Computed values

zinc-blende AlAs (F-43m), O on As's site next to interstitial H, charge +2, Cs symmetry / PBEsol at r2SCAN's lattice / d(O–H) at the defect (64-atom host supercell, 1 k-point) 0.995 Å
the gas-phase reaction BMe2(Me-amd) → BMe2 + Me-amd, Me-amd: N,N'-dimethylacetamidinato / a collision-limit estimate on CCSD(T)//PBE0-D3(BJ) (remark: not checked against measurements; the program warned about an electronic state) / log10 of an upper bound on the high-pressure rate constant in s⁻¹ at 200 °C -34.6 / log10 of an upper bound on the high-pressure rate constant in s⁻¹ at 300 °C -25.0 / log10 of an upper bound on the high-pressure rate constant in s⁻¹ at 400 °C -18.2
boundary diffusion of Sb in fcc Rh along the Σ11 (113)[11̄0] symmetric tilt boundary / RPBE (remark: the same calculation in r2SCAN missed its lab check) / ΔE_seg (reference: most stable solute site in bulk Rh, negative = segregation favored) -0.30 eV
gas-phase reaction La(OMe)3 + H2O → La(OH)(OMe)2 + MeOH / ωB97M-V//PBE0-D3(BJ) (remark: not checked against measurements; the saddle lies below the separated products; the reactants first form a complex; the barrier from the reactants' complex may be much higher) / apparent Gibbs free energy barrier of the single step at 298 K and 1 bar, relative to infinitely separated reactants -21 kJ mol⁻¹ / apparent Gibbs free energy barrier of the single step at 500 K and 1 bar, relative to infinitely separated reactants 10 kJ mol⁻¹ / apparent Gibbs free energy barrier of the single step at 700 K and 1 bar, relative to infinitely separated reactants 39 kJ mol⁻¹
MgO (Fm-3m), interstitial Zn, neutral, 1e20 defects/cm³, 300 K, relaxation-time approximation / r2SCAN + T-matrix and Boltzmann transport (remark: this method missed its lab check) / 50% accumulation frequency of the lattice thermal conductivity 5.8 THz / phonon mean free path at 50% cumulative thermal conductivity 18 nm
alpha-cristobalite SiO₂ (101) surface, single silanol coverage 4.9 /nm², reaction Al-O-H* + Hf(NMe2)4 → Al-O-Hf(NMe2)3* + HNMe2 (next cycle's ligand exchange; following O-H* + AlMe3 → O-AlMe2* + CH4 and then O-AlMe2* + H2O → O-AlMe(OH)* + CH4 and then O-AlMe(OH)* + H2O → O-Al(OH)2* + CH4; the grafted Al is bonded to one O and one OH of the surface), surface supercell of 1.63 nm² / ωB97M-V//r2SCAN+rVV10 (remark: r2SCAN+rVV10 missed its lab check on barriers; a barrierless path may exist; a higher saddle may lie on the way; a lower path may exist; other bonds change too; the path ends above the lowest product, and the step's own rise may be far lower; the starting surface has a lower form) / E_a,overall incl. desorption (largest energy increase from any state to a later one) 1.63 eV
4H-SiC, S dopant on a Si site (SSi), 4H polytype, charge -1, spin 1/2, on the quasi-cubic site of Si, about Cs symmetry, nucleus: C with 4 Si at 1.88 to 1.92 Å, 3.14 Å from the atom with the most spin / DD-PBE0 on HSE06 geometries / ¹³C isotropic hyperfine parameter a_iso 43.8 MHz / dipolar part of the ¹³C hyperfine interaction, (A∥ − A_iso)/2 0.90 MHz / Voronoi spin population of the atom 0.013 electrons
wurtzite AlN (P63mc), Si on Al's site next to Zn on Al's site, charge +1, spin 1/2, about C1 symmetry, nucleus: N with 3 Al at 1.84 to 1.89 Å and 1 Zn at 1.95 Å, 3.28 Å from the atom with the most spin / DFT-HSE06 / N_p↑ − N_p↓ in the atom's PAW sphere 0.042 electrons
gallium zinc oxide (amorphous, 1 Ga per 5 Zn), Zn atom (bonded to 4 O; 2.99 Å from the defect) at an O vacancy holding one H (charge +1; as H on metal; the missing O was bonded to 2 Ga and 1 Zn; nearest metals Ga at 1.7 Å, Zn at 2.0 Å, Ga at 2.9 Å, Zn at 3.1 Å and Ga at 3.4 Å) / DFT-r2SCAN (remark: not checked against measurements; a learned potential made the glass; without the cell's charged background, about 0.2 eV higher per unit of positive charge; with the core hole its sign may differ) / Zn 1s binding energy shift in the initial-state approximation, relative to the Zn mean in the pristine film 0.56 eV / Zn 1s binding energy shift in the initial-state approximation, relative to the same atom without the defect 0.13 eV
Si(111), with one H on each top Si atom, then modified (added HF: 3.5 per nm²), recoil ejection of F from the surface, kick along the outward normal to the F atom, which has 1 F-Si bond to the surface and lies 0.28 Å below the highest atom, 1.15 nm² cell at 0 K / r2SCAN molecular dynamics (remark: this method missed its lab check on differences between elements' cohesive energies; may be off, as the trajectory didn't conserve energy well; from the kinematics of one elastic head-on hit from behind, so not a sputtering threshold) / minimum incident He ion energy to reach the recoil threshold 7.89 eV / minimum incident Ne ion energy to reach the recoil threshold 4.54 eV / minimum incident Ar ion energy to reach the recoil threshold 5.19 eV / minimum incident Kr ion energy to reach the recoil threshold 7.53 eV / minimum incident Xe ion energy to reach the recoil threshold 10.3 eV / lowest primary electron energy able to impart the threshold recoil 37.9 keV
monoclinic ZrO₂ (#14), Fe interstitial defect (Feᵢ), defect conc. 1E20/cm3, q = +3, 3 unpaired e⁻, directional avg., excl. free-carrier scattering / r2SCAN + T-matrix and Boltzmann transport (remark: this method missed its lab check on dopants that give free carriers; the defect's scattering is probably a little low; leaves out scattering by the defect's spin or reorientation; the host's anharmonic force constants fit less well than usual) / lattice thermal conductivity (LTC) at T = 200 K 12.4 W/(m K) / lattice thermal conductivity (LTC) at T = 400 K 6.86 W/(m K) / lattice thermal conductivity (LTC) at T = 600 K 4.97 W/(m K)
bare monoclinic HfO2(001), C atom (bonded to H, 2 C and Ru, and to Hf of the surface; one of 2 alike) of intact adsorbed RuCp2, coverage 0.95 per nm² / PBEsol ΔSCF on r2SCAN+rVV10 geometries (remark: not checked against measurements; the surface is metastable, as it has a lower form; a bond of the surface opens) / core-level C 1s binding-energy shift (relative to C bonded to H, 2 C and Ru in gaseous RuCp2) 0.58 eV
a free-standing (0001) film of 6 cation layers cut from wurtzite (P63mc) ZnO, bare / r2SCAN+rVV10 (remark: not checked against measurements; unsure, as the film's gap is nearly or fully closed in r2SCAN+rVV10; only metastable; rough) / triplet energy relative to the singlet 3.2 eV
two-step (AB) thermal ALD of Pt on single-crystal Pt(111), A = Pt(CH₂CHCH₂)₂, B = N₂O, doses: 10 Pa for 2 s then 100 Pa for 10 s, with 5 s purges / a mean-field microkinetic model on RPBE//rev-vdW-DF2 (worse than guessing on published processes) (remark: this model missed its lab check; the precursor already loosens a ligand as it lands; the model has no sink for the precursor's carbon, so any that stays limits growth; unlimited, CVD-like growth from an endless supply of gas, with solid C favoured) / net areal density of Pt atoms added per cycle at 200 °C 0.28 atoms/nm² / net areal density of Pt atoms added per cycle at 300 °C 5.4 atoms/nm² / net areal density of Pt atoms added per cycle at 400 °C 5.3 atoms/nm²
Hf₀.₅Zr₀.₅O₂/SiO₂ (IL)/Si(001), O atom (bonded to 1 Si at 1.63 Å and 1 Hf at 1.97 Å with an angle of 142°; 0.8 Å from the defect's centre; 0.8 Å into the amorphous SiO2 from the SiO2/Hf0.5Zr0.5O2 interface nearest the channel's lower face) at an O vacancy (charge 0; 0.8 Å into the amorphous SiO2 from the SiO2/Hf0.5Zr0.5O2 interface nearest the channel's lower face) in a stack / DFT-HSE06 (remark: one small model of the interface; atoms move off their sites) / ground-state intrinsic atomic orbital (IAO) charge on the oxygen atom -0.85 e
HfZrO4 (Pc), Ag on Hf's site, polar orthorhombic phase, Hf and Zr in alternate (001) planes, charge -2, spin 1/2, about C1 symmetry, nucleus: O with 1 Hf at 2.01 Å, 1 Zr at 2.10 Å and 1 Ag at 2.16 Å, 2.16 Å from the atom with the most spin / r2SCAN on HSE06 geometries / ¹⁷O quadrupolar coupling constant C_Q -3.23 MHz / Voronoi spin population of the atom 0.130 electrons
N on C's site with added H near the interface of nitrided SiO2 on the polar faces of 4H-SiC, 1.4 Å inside 4H-SiC at interface 1 with nitrided SiO₂ (Si face, (0001)) / DFT-HSE06 (remark: one site in one model; not checked against measurements) / energy gained by moving H from an interstitial site 4.9 Å into 4H-SiC to the bound site, E_F at the conduction-band edge of 4H-SiC 0.84 eV
β-Si₃N₄(0001) (NH₂: 6.0 nm⁻², NH: 6.0 nm⁻²), band of the rock of CH2 bonded to C and Si (mixed with the rock of CH3 bonded to C; one mode per cell) at the reacting site after the step N-H* + Si(nPr)Cl3 → N-Si(nPr)Cl2* + HCl, simulation cell of 1.5 nm² / r2SCAN+rVV10 (remark: such values missed their lab check in r2SCAN+rVV10; the product may have lower forms) / harmonic frequency 813 cm^-1
indium zinc oxide (amorphous, 1 In per 2 Zn), In atom (bonded to 5 O at 2.07 to 2.35 Å), sample 4, generated by quenching, no defect introduced / HSE06 on r2SCAN geometries (remark: such values missed their lab check, which had only other elements; a learned potential made the glass) / QCC C_Q for In-115 239 MHz
rutile TiO₂ supercell (12 formula units) containing 1 oxygen vacancy and 1 Sr substituting for Ti, lowest-energy config. found, stress = 0, SG P1, ideal rutile axes, a ≤ b / r2SCAN+rVV10 (remark: not checked against measurements; the rutile cell is probably only metastable; the rutile cell is partly reconstructed; the rutile cell can't hold a distortion that may lower it; the cell is polar, so this may be a frozen ferroelectric's response; undoped rutile TiO2 comes out much too soft; includes local shifts around the defects) / ionic contribution to the polarization based on formal charges 53.1 μC/cm²
atomic H adsorbed on Si-terminated CoSi2(111) precovered with 10.8 H per nm², 1.12 nm² cell / rev-vdW-DF2 / net adsorbate charge (Bader partitioning of the electron density) -0.62 e / adsorbate-induced work function change 0.09 eV / harmonic ν_max of the adsorbate 2017 cm^-1
adsorbed Mn cluster of size n = 4 on Ti(0001), no reaction with the surface / DFT-PBEsol (remark: the same calculation in r2SCAN+rVV10 missed its lab check; includes a change of the slab's own moment; rests on an intact structure that is metastable against reacting with the surface; the program warned about an electronic state; the slab's magnetism may be an artefact; its magnetic state differs between methods) / E_upright/heaped − E_flat 1.33 eV
rupture of the silicon–carbon bond of the low-k organosilicate model compound Si(OSiH₃)(OH)₂-CH₃ by the combined action of HF and H₃O⁺ in an aqueous medium, 3 more waters included explicitly, 1 mol dm⁻³ etchant with its components already associated, proceeds associatively / ωB97M-V/C-PCM//B3LYP-D4 (remark: this method missed its lab check) / ΔG‡ at 25 °C (maximum rise in G from the reactants or any prior minimum) 157.4 kJ mol⁻¹ / log10 of the pseudo-first-order Eyring rate constant per bond in s⁻¹ at 25 °C and 1 mol/L preassociated etchant -14.8
amorphous 10:1:1 indium-gallium-zinc oxide, O atom (bonded to 3 In and 1 Zn; 2.81 Å from the defect) at interstitial H (charge -1; as H on metal; nearest metals Zn at 1.8 Å, In at 1.9 Å, In at 2.9 Å, In at 3.3 Å and In at 3.4 Å) / DFT-r2SCAN (remark: not checked against measurements; a learned potential made the glass; the structure isn't a minimum in HSE06; usually not the lowest form at this charge; without the cell's charged background, about 0.2 eV higher per unit of positive charge; with the core hole its sign may differ) / O 1s binding energy shift in the initial-state approximation, relative to the O mean in the pristine film 0.03 eV / O 1s binding energy shift in the initial-state approximation, relative to the same atom without the defect -0.04 eV